Compound & System & Functional & B–Cl distance (bond formed in the reaction) [Å] & B–Cl Mayer BO (bond made in the reaction) \\
\hline
reactant complex of the gas-phase ligand exchange TiHCpCl2 + BH3 → TiH2CpCl + BH2Cl & calculated as a singlet & ωB97X-D3(BJ) & 3.42 & 0.02 \\